Ge-doped t-ZrO2 (P42/nmc, 9.38% Ge on cation sites) (zero pressure, one Zr29Ge3O64 SQS) was studied in GGA-PBEsol (remark: not checked against measurements), where its shortest edge length of the pseudo-cubic unit cell equals 5.044 angstrom, its intermediate edge length of the pseudocubic cell equals 5.077 angstrom and its longest pseudocubic lattice parameter equals 5.147 angstrom.

Within r²SCAN+rVV10, monoclinic HfO2 (P21/c) (epitaxially strained to the (001) plane of the polar phase at -1% biaxial strain, in its own lowest-energy orientation) (remark: not checked against measurements) is found to have a shortest edge length of the pseudo-cubic unit cell of 4.968 angstrom, an intermediate edge length of the pseudocubic cell of 5.179 angstrom and a longest pseudocubic lattice parameter of 5.285 angstrom.

Y:HfO2, monoclinic P21/c, with Y on 6.25% of cation sites, compensating V_O on 1.56% and uncompensated V_O on 3.12% of O sites (zero pressure, one Hf30Y2O61 SQS) was studied in HSE (remark: not checked against measurements), where its shortest edge length of the pseudo-cubic unit cell equals 5.149 angstrom, its intermediate edge length of the pseudocubic cell equals 5.184 angstrom and its longest pseudocubic lattice parameter equals 5.310 angstrom.

t-phase Hf0.5Zr0.5O2 (P42/nmc) with 6.25% Gd (cation-site basis) and 1.56% compensating O vacancies (O-site basis) (+3% biaxial strain relative to the polar phase's (111) plane, lowest-energy orientation for this phase, one Hf15Zr15Gd2O63 SQS cell) was studied in DFT-LDA (remark: not checked against measurements; the tetragonal cell is distorted, and is tetragonal only on average), where its shortest edge length of the pseudo-cubic unit cell equals 5.087 angstrom, its intermediate edge length of the pseudocubic cell equals 5.137 angstrom and its longest pseudocubic lattice parameter equals 5.152 angstrom.